{"formula": "Zr2TiMoSi8", "sg": "P2", "case": "+1% uniaxial strain along [100]", "xc": "DFT-PBE", "longest distance from Si to its first shell of neighbours [Å]": 2.961, "mean transverse strain [%]": -0.249}